Calculated properties

r2SCAN ΔSCF on r2SCAN+rVV10 geometries run on Si(100)-(2×1), with one OH and one H on each dimer, and every OH on the same side of the row, C atom (bonded to 3 H and In; one of 3 alike) of intact adsorbed InMe3, coverage 0.85 per nm² (remark: not checked against measurements) finished: C 1s core-level shift relative to C bonded to 3 H and In in gas-phase InMe3 = -1.84 eV, initial-state part of the C 1s shift (relative to C bonded to 3 H and In in gaseous InMe3) = -0.43 eV, final-state (screening) part of the C 1s shift (relative to C bonded to 3 H and In in gaseous InMe3) = -1.41 eV
binary-encounter-Bethe (BEB) theory on Hartree-Fock orbitals with an ωB97M-V threshold run on gaseous RuO2H2, name: dihydridodioxoruthenium (remark: not checked against measurements; its ionization threshold is unsure; Hartree-Fock's electronic state may differ from DFT's) finished: ⟨σ_ion v⟩ for Maxwellian electrons at kT_e = 2 eV = 6.2e-17 m³/s, ⟨σ_ion v⟩ for Maxwellian electrons at kT_e = 3 eV = 7.1e-16 m³/s, ⟨σ_ion v⟩ for Maxwellian electrons at kT_e = 5 eV = 6.2e-15 m³/s, ⟨σ_ion v⟩ for Maxwellian electrons at kT_e = 10 eV = 4e-14 m³/s
r2SCAN+rVV10 with PBEsol's Born charges and ε∞ run on anatase TiO2 supercell of 8 formula units with 2 Ga and 2 Sb substituting for Ti, lowest-energy arrangement identified, zero stress, space group P2, ideal anatase setting with a ≤ b, monodomain, clamped (constant-strain) response at 0 K (remark: this method missed its lab check) finished: mean static relative permittivity = 19.7, a-axis static dielectric constant = 20.5, static dielectric tensor component ε_bb = 20.5, static k value in the c direction = 18.0
ωB97M-V//r2SCAN+rVV10 run on a-TiO2 slab with 4.1 surface OH per nm², reaction [C5H6N]* + Ru(tmm)(CO)3 → [C5H6N]Ru(tmm)(CO)2* + CO (Ru(tmm)(CO)3 = tricarbonyl(trimethylenemethane)ruthenium) at a full inhibitor layer of pyridine (bound by pyridine + H* → C5H6N*; 1.4 per nm²), in-plane cell area 1.46 nm² (remark: not checked against measurements; from a constrained structure, not a true saddle; one patch of a glass that a learned potential made; the reference layer relaxed to a lower form) finished: energy of the transition state with respect to the separated reactants = 1.63 eV, reaction barrier from the adsorbed state = 2.42 eV
RPBE run on W vacancy on Si-terminated W5Si3-type W5Si3(110), ideal, unreconstructed surface (remark: not checked against measurements; its lowest form is Si vacancy plus Si on W's site; uses lower magnetic states in which it wasn't relaxed; another, rearranged cut of this plane is lower) finished: effective energy of formation at 300 °C with respect to the bulk stoichiometric crystal = 1.61 eV
r2SCAN run on monoclinic Al3 N4 Y1 in No. 8, O_N, chemically ordered alloy, host site 2a with 2 Al/2 Y coordination, d_avg = 1.99 Å (remark: a lower state may be missing) finished: no. of unpaired e⁻ (charge +1) = 0.0
TASK on r2SCAN geometries run on Si-substituted InP (F-43m, 3.12% Si occupancy on the P site, 6.1×10²⁰ cm⁻³), neutral dopant repeated periodically, cell clamped at the dopant-free r2SCAN+rVV10 lattice, SO coupling ignored (remark: not checked against measurements) finished: ΔE on doping of the lowest split VBM level = -0.567 eV, VBM spectral weight (lowest split component) = 10 %, doping-induced shift of the second-lowest VBM-derived level = 0.155 eV, share of the valence-band-edge spectral weight in the second-lowest split level = 89 %
binary-encounter-Bethe (BEB) theory on Hartree-Fock orbitals with an ωB97M-V threshold run on gaseous ScOF, name: fluorooxoscandium (remark: not checked against measurements; Hartree-Fock's electronic state may differ from DFT's) finished: ⟨σ_ion v⟩ for Maxwellian electrons at kT_e = 2 eV = 2e-16 m³/s, ⟨σ_ion v⟩ for Maxwellian electrons at kT_e = 3 eV = 1.5e-15 m³/s, ⟨σ_ion v⟩ for Maxwellian electrons at kT_e = 5 eV = 9.2e-15 m³/s, ⟨σ_ion v⟩ for Maxwellian electrons at kT_e = 10 eV = 4.5e-14 m³/s